Calculated properties

crystal & case & method & remark & core-level W 4f7/2 binding-energy shift (relative to W bonded to 6 F in gaseous WF6, after adding the adsorbate-free surface's work function) [eV] \\
\hline
pristine TiN (100) facet & W atom (in Cl4W; bonded to 4 Cl, and to N of the surface) of the adsorbed product of the step WCl5 → WCl4* + Cl*, surface coverage 0.86 nm⁻² & PBEsol ΔSCF on r2SCAN+rVV10 geometries & not checked against measurements; may be in another magnetic state; the product may have lower forms; less sure for a transition metal in a compound & -10.36 \\